Computed values

Formula; Space group; System; Functional; Result
Al6W5Ru; Immm; -; r2SCAN; "mass per unit volume 10.84 g/cc; average nearest-neighbor distance ⟨dNN⟩ 2.615 Å; unit cell dimension a 4.063 Å; cell parameter along the b axis 7.810 Å; c 11.41 Å; ⟨d⟩ from the Al site to its 8 NNs 2.728 Å"
Zr7C3N4; R-3m; -1.5% uniaxial strain along [11-20]; r2SCAN; average lateral strain 0.326 %
Co4RuZr; F-43m; +2% biaxial strain in the (001) plane, other dimensions held; PBEsol; "density of states within about 0.2 eV of the Fermi energy 1.145 states/eV per atom; spin polarization near EF -59.75 %; largest atomic spin magnetic moment 1.489 μ_B; avg. in-plane stress (+ = tension) 9.036 GPa"
HfMnCu2S4; I-42m; +2% biaxial strain in the (010) plane; PET-OMat-S (machine-learned potential); "E_strain 5.176 meV atom⁻¹; avg. in-plane stress (+ = tension) 2.057 GPa"
Al2W5C3; R-3m; at 15 GPa; r2SCAN; density of states within about 0.2 eV of the Fermi energy 0.602 states/eV per atom
Zr2Sr2N5; P4/mmm; -; r2SCAN; E_f -1.0 eV atom⁻¹
GaRh2Ti; Fm-3m; -; SevenNet-0 (machine-learned potential); V/N 14 Å3/atom
Y2MnPd4As3; P-4m2; -; PBEsol; total magnetic moment per atom 0.4 μB per atom
PdHgCu3; C2/c; -; r2SCAN; "mass per unit volume 11.86 g/cc; average nearest-neighbor distance ⟨dNN⟩ 2.622 Å; unit cell dimension a 4.524 Å; cell parameter along the b axis 14.07 Å; c 4.530 Å; interaxial angle β in the conventional cell 104.8 °"
Co3Fe2Ge; C2/m; -; PBEsol; E_f -0.1 eV atom⁻¹
C28H20N2O2S2; P2_1/c; at 0.5 GPa; DD-r2SCANH; theoretical bandgap energy 2.5 eV
Cd2SeTe; Pmn21; -; LDA; "VRH shear modulus G 15.81 GPa; isotropic Young's modulus in the Voigt–Reuss–Hill (VRH) scheme 42.91 GPa; VRH Poisson's ratio 0.357; vL (polycrystal) 3.475 km s⁻¹; S-wave velocity of the polycrystalline material 1.638 km s⁻¹"